Computed values

cubic SrTiO3 (Pm-3m) doped with Cl on 2.08% of the O sites (1.0×10²¹ cm⁻³) (non-SOC calculation, ordered array of neutral impurities, host at its undoped r2SCAN lattice constants) was studied in LAK on r²SCAN geometries (remark: not checked against measurements; forms that distort the whole host were lower), where its free-electron-to-donor ratio n/ND equals 1.
Within G0W0@ωB97X-D3(BJ)//ωB97X-D3(BJ), gaseous SiF(OMe) (name: fluoro(methoxo)silicon) (remark: not checked against measurements) is found to have a binding energy of occupied level 10 counted down from the HOMO, degenerate levels counted once of 23.2 eV, a binding energy of occupied level 11 counted down from the HOMO, degenerate levels counted once of 31.7 eV and a binding energy of occupied level 12 counted down from the HOMO, degenerate levels counted once of 36.8 eV.
Within r²SCAN on HSE06 geometries, the point defect Ru_{Ge} in argutite (GeO2) (charge +1, spin 3/2, about D2h symmetry, nucleus: O with 3 Ge at 1.88 to 1.91 Å, 3.92 Å from the atom with the most spin, mean of 8 alike) (remark: in a test radical the isotropic part was over 25% off the all-electron value) is found to have a ¹⁷O isotropic hyperfine coupling constant of -0.60 MHz and a uniaxial hyperfine constant b of the oxygen-17 nucleus (A∥ = a + 2b) of -0.42 MHz.
Within r²SCAN on HSE06 geometries, the v_{O}–Nb_{Zr} center in baddeleyite (ZrO2) (charge -2, spin 1/2, on the O site with 4 Zr at a mean 2.21 Å, about C1 symmetry, nucleus: Zr with 6 O at 2.11 to 2.24 Å, 3.12 Å from the atom with the most spin) (remark: hardly checked against measurements for such a metal; the isotropic part is numerically unsure by about 3 MHz; the isotropic part lacks core polarization; in a test radical the isotropic part was over 25% off the all-electron value) is found to have an a_iso(⁹¹Zr) of -11.3 MHz.
Within r²SCAN+rVV10, the band of the rock of CH3 bonded to two Zn (the higher in wavenumber of 2 such; one mode per cell) at the reacting site after the step AlMe2* → AlMe* + Me* (earlier: AlMe3 monomer dissociates at its bond to Me) on amorphous InGaZnO4 with no adsorbates (supercell cross-section 1.2 nm²) (remark: not checked against measurements; one small patch, and a learned potential made the glass; the product may have lower forms) is found to have an IR intensity per cell with the field normal to the surface of 0.9 km/mol.
The band of the O-H stretch of OH bonded to Si (one mode per cell) at the reacting site after the step O-H* + (O)2Hf(C5H5)(NMe2)* → (O)3Hf(C5H5)* + HNMe2 (earlier: HfCp(NMe2)3 binds at O-H and loses NMe2 as HNMe2, then the grafted group loses NMe2 as HNMe2 to another O-H) on amorphous SiO2 with 4.1 OH per nm² (1.5 nm² cell) was studied in r²SCAN+rVV10 (remark: not checked against measurements; one small patch, and a learned potential made the glass; the product may have lower forms), where its IR intensity per cell with the field normal to the surface equals 0.4 km/mol.
Within G0W0@ωB97X-D3(BJ)//ωB97X-D3(BJ), gaseous AsCl (name: arsenic monochloride) (remark: not checked against measurements) is found to have a binding energy of occupied level 7 counted down from the HOMO, degenerate levels counted once of 19.4 eV and a binding energy of occupied level 8 counted down from the HOMO, degenerate levels counted once of 25.7 eV.
Within B3LYP-D4/C-PCM, the first intermediate in the aqueous cleavage of the Sn-O bond of SnF3-OSi(OH)3 (a cluster model of a silicate of Sn) by HF (3 further explicit waters, etchant at 1 mol/L, a path on which the metal first binds the new group; at this point: with the bond whole and a new group other than water on the metal) is found to have a Sn–O_LG distance (LG: leaving group) of 2.008 Å.
Within RPBE ΔSCF on r²SCAN+rVV10 geometries, a surface Ti atom (bonded to 5 N, and to C of the adsorbate; 0.1 Å below the adsorbate-free surface's top heavy atom; one of 4 alike) beside reacted CF (split into C (on N and Ti) and F (on Ti)) on pristine TiN (100) facet (surface concentration Γ = 0.86 nm⁻²) (remark: its lab check passed, but had no case like this; its calibration, in a metal, may not carry over; other products may be lower) is found to have a BE(Ti 2p3/2) relative to the Fermi edge with single-line experimental calibration of 454.87 eV.
The C_{Si}–B_{Si} center in 4H-SiC [P63mc] (lowest-energy configuration for each charge state) was studied in HSE (remark: the pair may not be bound; its two charges lie on unlike sites or axes; not checked against measurements), where its transition level ε(0/-1) measured from the VBM equals 0.86 eV, its pressure coefficient of ε(0/-1) − EV equals -16 meV/GPa and its pressure coefficient of EC − ε(0/-1) equals 19 meV/GPa.
Within r²SCAN+rVV10, perovskite BaZrO3 with 1 Ga for Zr and 1 Ta for Zr in 8 formula units (lowest arrangement found, stress-free, space group P4/m) (remark: not checked against measurements; its symmetry isn't settled) is found to have an O character of the VBM of 0.99, a normalised weight w_Zr at the conduction band edge of 0.54, a normalised weight w_Ta at the conduction band edge of 0.37 and a normalised weight w_O at the conduction band edge of 0.06.
Within RPBE on r²SCAN geometries, the point defect Re_{Ta} in TaN [P-6m2] (remark: not checked against measurements) is found to have a solution energy of Re relative to bulk Re and bulk Ta of 3.23 eV.